DFT results

Compound, Space group, Method, Remark, Formation enthalpy [eV/atom]
Sc3NiIn2, P4/mmm, DFT-HSE06, doubtful: it includes the strain energy of another functional's geometry, -0.53